First-principles data

According to DFT (r2SCAN), an additional O atom in a-Ni60Nb40 (in one cell, at the highest saddle of the easiest endless path, with nearby atoms Nb 1.96, Ni 1.97, Nb 2.01, Ni 2.09, Nb 2.19 Å away, without zero-point energy) (remark: not checked against measurements; for H in metallic glasses such barriers are mostly above the measured ones; a learned potential made the glass) has an activation energy Q_p for permeation from gaseous triplet O2 on a per-atom basis of -1.83 eV and an activation barrier for diffusion of 1.85 eV. According to PBEsol on rescaled r2SCAN geometries, an extra S atom in amorphous WN (in one cell, at the highest saddle of the easiest endless path, with nearby atoms N 1.62, W 2.19, W 2.19, W 2.73 Å away, without zero-point energy) (remark: not checked against measurements; for H in metallic glasses such barriers are mostly above the measured ones; a learned potential made the glass) has an activation energy Q_p for permeation from gaseous triplet S2 on a per-atom basis of 4.12 eV and an activation barrier for diffusion of 5.20 eV. At the RPBE on rescaled r2SCAN geometries level, an additional F atom in a-Ta36Si14N50 (mean of the supercells, without zero-point correction) (remark: not checked against measurements; a cell of the glass isn't fully settled; the settled glass's own saddles weren't calculated, which makes the barrier unsure; for H in metallic glasses such barriers are mostly above the measured ones; a learned potential made the glass) shows an energy barrier to permeation per permeating atom measured from gas-phase F2 of -0.85 eV. At the PBEsol on rescaled r2SCAN geometries level, an additional Cl atom in a-Ru70Ta30 (in one cell, at the highest saddle of the easiest endless path, with nearby atoms Ru 2.29, Ru 2.37, Ta 2.38, Ta 2.42, Ru 2.48, Ru 2.68, Ta 3.01 Å away, without zero-point energy) (remark: not checked against measurements; for H in metallic glasses such barriers are mostly above the measured ones; a learned potential made the glass) shows an energy barrier to permeation per permeating atom measured from gas-phase Cl2 of 2.43 eV and an activation barrier for diffusion of 2.00 eV. At the RPBE on rescaled r2SCAN geometries level, an additional He atom in a-TaN (in one cell, at the highest saddle of the easiest endless path, with nearby atoms N 1.92, Ta 1.93, N 1.94, Ta 2.02, Ta 2.05, N 2.13 Å away, without zero-point energy) (remark: not checked against measurements; the chain of hops may not join up in DFT; for H in metallic glasses such barriers are mostly above the measured ones; a learned potential made the glass) shows an E_a,perm per atom (He gas reference) of 4.61 eV and an activation barrier for diffusion of 3.85 eV. According to RPBE on rescaled r2SCAN geometries, an additional C atom in a-Ru37Ta37N26 (mean of the supercells, without zero-point correction) (remark: not checked against measurements; an unconverged hop may be higher; a cell of the glass isn't fully settled; the settled glass's own saddles weren't calculated, which makes the barrier unsure; for H in metallic glasses such barriers are mostly above the measured ones; a learned potential made the glass) has an E_P per atom, from diamond of 1.56 eV and an activation barrier for diffusion of 1.92 eV. According to PBEsol on rescaled r2SCAN geometries, an additional O atom in a-ZrB2 (mean of the supercells, without zero-point correction) (remark: not checked against measurements; a cell of the glass isn't fully settled; the settled glass's own saddles weren't calculated, which makes the barrier unsure; for H in metallic glasses such barriers are mostly above the measured ones; a learned potential made the glass) has an activation energy Q_p for permeation from gaseous triplet O2 on a per-atom basis of -1.29 eV. At the DFT (r2SCAN) level, an additional He atom in a-Ti35Si22N43 (in one cell, at the highest saddle of the easiest endless path, with nearby atoms Si 1.95, N 1.97, N 1.99, Si 2.09, N 2.25, Ti 2.34, Ti 2.93 Å away, without zero-point energy) (remark: not checked against measurements; for H in metallic glasses such barriers are mostly above the measured ones; a learned potential made the glass) shows an E_a,perm per atom (He gas reference) of 2.81 eV and an activation barrier for diffusion of 2.28 eV.